{"compound": "Al3Ru2", "space_group": "I4/mmm", "system": "freestanding 0.92-nm-diameter nanowire oriented along the [100] direction, 15 atoms/cell, cell formula Al9Ru6", "method": "DFT-r2SCAN", "remark": "another spin state competes", "density of states at the Fermi level [states/(eV atom)]": 0.429}
{"compound": "NiSi2", "space_group": "Fm-3m", "system": "aluminum atoms randomly occupying silicon lattice sites, 12.1 defects per 100 lattice sites, i.e. 18% of the Si sublattice", "method": "LDA on PBEsol geometries", "density of states at the Fermi level [states/(eV atom)]": 0.20}
{"compound": "Re", "space_group": "P63/mmc", "system": "free-standing 1.19 nm thick (10-10) film, 10 atomic layers, both faces Re-terminated and cut 0.80 Å above the next layer", "method": "RPBE on rescaled r²SCAN geometries", "density of states at the Fermi level [states/(eV atom)]": 0.857}
{"compound": "AlPt", "space_group": "P213", "system": "freestanding 1.22-nm-thick (100)-oriented thin film, 10 atomic layers thick, Al/Pt termination on both sides, each cut 0.92 Å above the adjacent Al/Pt layer, ordered N adsorption on the top side at a coverage of 4.2 atoms/nm²", "method": "PBEsol + non-self-consistent spin-orbit coupling on rescaled r²SCAN geometries", "Fermi-level DOS normalized per conductor atom [states/(eV atom)]": 0.219}
{"compound": "Ni2Si", "space_group": "Pnma", "system": "freestanding 0.74-nm-thick (100)-oriented thin film, 18 atomic layers, symmetric Ni termination, as-cut d12 = 0.63 Å to the subsurface Ni layer", "method": "DFT-r2SCAN", "density of states at the Fermi level [states/(eV atom)]": 0.586}
{"compound": "NW2", "space_group": "I41/amd", "system": "freestanding 1.13-nm-thick (101)-oriented thin film, 18 atomic layers thick, W termination on both surfaces, each cut 0.94 Å above the underlying N/W plane", "method": "RPBE on rescaled r²SCAN geometries", "remark": "functionals differ widely on its moments", "density of states at the Fermi level [states/(eV atom)]": 0.564}
{"compound": "Si2Ti", "space_group": "Fddd", "system": "freestanding 1.24-nm-thick (111)-oriented thin film, a < b < c setting, 20 atomic layers, Si-terminated on both faces with the cut 0.28 Å above the next Si layer, ordered F adlayer of 4.4 atoms/nm² on the top face", "method": "RPBE on rescaled r²SCAN geometries", "Fermi-level DOS normalized per conductor atom [states/(eV atom)]": 0.532}
{"compound": "Ti", "space_group": "P63/mmc", "system": "freestanding 0.42-nm-diameter nanowire oriented along the [10-10] direction, 4 atoms per unit cell", "method": "PBEsol on rescaled r²SCAN geometries", "density of states at the Fermi level [states/(eV atom)]": 2.24}
{"compound": "PdSi", "space_group": "Pnma", "system": "freestanding 1.21-nm-thick (010)-oriented thin film, 7-atomic-layer-thick film", "method": "PBEsol on rescaled r²SCAN geometries", "density of states at the Fermi level [states/(eV atom)]": 0.356}
{"compound": "Si2V", "space_group": "P6222", "system": "freestanding 0.74-nm-thick (10-11)-oriented thin film, 16 atomic layers, symmetric Si termination, as-cut d12 = 0.60 Å to the subsurface Si layer", "method": "PBEsol on rescaled r²SCAN geometries", "remark": "functionals differ widely on its moments", "density of states at the Fermi level [states/(eV atom)]": 0.806}
{"compound": "AlNi", "space_group": "Pm-3m", "system": "molybdenum atoms randomly occupying nickel lattice sites, 6.1 defects per 100 lattice sites, i.e. 12% of the Ni sublattice", "method": "DFT-PBEsol", "density of states at the Fermi level [states/(eV atom)]": 0.46}
{"compound": "Al3Ti", "space_group": "I4/mmm", "system": "freestanding 1.37-nm-thick (112)-oriented thin film, D0₂₂ structure, 6 atomic layers", "method": "PBEsol on rescaled r²SCAN geometries", "remark": "functionals differ widely on its moments", "density of states at the Fermi level [states/(eV atom)]": 0.587}